{"formula": "RuCp2 adsorbed on Si0.5Ge0.5(100), with OH on each dimer's Si and H on its Ge, on alternate sides of the row", "case": "coverage 0.82 per nm², intact", "xc": "r2SCAN+rVV10", "remark": "one random arrangement of the alloy", "shortest nonbonded Ru···H distance between adsorbate Ru and surface H [Å]": 2.59, "largest change in d(Ru–C) from the free to the adsorbed molecule [Å]": 0.016}
{"formula": "RuO₄ adsorbed on low-cristobalite SiO₂(101) with a surface Si–CH₃ density of 4.9 nm⁻²", "case": "adsorbed as the whole molecule, 0.61 per square nanometre", "xc": "r2SCAN+rVV10", "remark": "at best metastable, as a reacted form is lower in r2SCAN+rVV10", "shortest nonbonded Ru···H distance between adsorbate Ru and surface H [Å]": 3.17, "largest change in d(Ru–O) from the free to the adsorbed molecule [Å]": 0.002}
{"formula": "RuCpEt(CO)2 adsorbed on amorphous Si2N2O with 1.7 NH2, 3.4 OH and 3.4 NH per nm²", "case": "adsorbed as the whole molecule, 0.85 per square nanometre", "xc": "r2SCAN+rVV10", "remark": "one small patch, and a learned potential made the glass; the surface is metastable, as it has a lower form", "shortest nonbonded Ru···H distance between adsorbate Ru and surface H [Å]": 2.82, "largest change in d(Ru–C) from the free to the adsorbed molecule [Å]": -0.022, "largest C-C bond length change, adsorbed minus free molecule [Å]": 0.022}
{"formula": "RuCp2 adsorbed on amorphous InGaZnO4 with 6.9 OH per nm²", "case": "adsorbed as the whole molecule, 0.86 per square nanometre", "xc": "r2SCAN+rVV10", "remark": "one small patch, and a learned potential made the glass; the surface is metastable, as it has a lower form", "shortest nonbonded Ru···H distance between adsorbate Ru and surface H [Å]": 2.58, "largest change in d(Ru–C) from the free to the adsorbed molecule [Å]": 0.019}